First-principles data

Compound  Space group  System  Functional  Remark  ΔE_f [eV per atom]  expt.
IrPtSi  F-43m  -  DFT (PBEsol)  -  -0.69  -
CrMoN2  P3m1  -  SevenNet-0 (machine-learned potential)  -  -0.42  -
Fe3RuSn4  R3  -  PET-OMat-S (machine-learned potential)  -  0.15  -
RuIrGeSi  P21  -  PET-OMat-S (machine-learned potential)  -  -0.39  -
Br2P2TlV  P-6m2  -  PBE+D3(BJ)  -  -0.36  -
Cd2ZnTe3  Imm2  -  SevenNet-0+D3(BJ) (machine-learned potential)  -  -0.37  -
Fe3PtSeTe3  P3m1  -  revTPSS  doubtful: it includes the strain energy of another functional's geometry  0.04  -
ScAlN2  P3m1  -  PET-OMat-S (machine-learned potential)  -  -1.49  -
CoCuNiPt  P4mm  -  PET-OMat-S (machine-learned potential)  -  0.01  -
ordered Hf0.4Zr0.4Ti0.2O2  R-3m  -  SevenNet-l3i5 (machine-learned potential)  -  -3.24  -
Hf2O8SiZr  Cm  -  MACE-MPA-0 (machine-learned potential)  -  -3.30  -
ordered NbMoS0.5Se3.5  P3m1  -  PBE+D3(BJ)  -  -0.78  -
PtCoSi4  R-3m  -  MS2  doubtful: it includes the strain energy of another functional's geometry  -0.30  -
S2SnZn  P-6m2  -  DFT-LDA  doubtful: it includes the strain energy of another functional's geometry  -0.45  -
wurtzite mercury selenide  -  -  DFT (PBEsol)  doubtful  -0.19  HgSe (F-43m): formation enthalpy = -43.3 kJ/mol
BiO3Ti  R3m  -  TPSS  doubtful: it includes the strain energy of another functional's geometry  -2.07  -
BN  P63/mmc  started as NiAs type  vdW-DF-cx  doubtful: it includes the strain energy of another functional's geometry  0.34  BN (c-BN (cubic)): formation enthalpy = -266.8 kJ/mol (298 K, fluorine bomb calorimetry)
barium metasilicate (BaSiO3)  Amm2  -  RPBE  -  -2.54  BaSiO3 (P212121): formation enthalpy = -1597 kJ/mol (298 K)
InGaN2  P3m1  -  DFT (r2SCAN)  -  -0.28  -
AuScSi  P-6m2  -  PET-OMat-S (machine-learned potential)  -  -0.75  -
HfPt2SeTe5  P3m1  -  DFT (PBE)  doubtful: it includes the strain energy of another functional's geometry  -0.55  -
Hf3N2Ru  Cc  -  DFT-LDA  doubtful: it includes the strain energy of another functional's geometry  -1.15  -
Ta2NbP3  P-3m1  -  rSCAN  -  -0.56  -
AuCu7O4  P2/m  -  DFT (PBE)  -  -0.31  -
monoclinic AlGaO3  -  -  MACE-MPA-0+D3(BJ) (machine-learned potential)  -  -2.67  -
ordered InP0.75As0.25  Pm  -  DFT-LDA  doubtful: it includes the strain energy of another functional's geometry  -0.19  -
K5NI2  P4/mmm  -  revPBE  -  -0.58  -
Pb2ZrTiO6  Pmm2  -  PW91  -  -2.49  -
CdO4Pb3  P4mm  -  PBE+D3(BJ)  -  -1.03  -
LaO6Ti2Y  P4/mmm  -  RPBE  doubtful: it includes the strain energy of another functional's geometry  -2.88  -
Sn2NF4Cl  Pmmm  -  PET-MAD-S 1.6 (machine-learned potential)  -  -1.33  -
rock-salt lutetium monoselenide  -  -  DFT (r2SCAN)  doubtful: it includes the strain energy of another functional's geometry  -1.81  -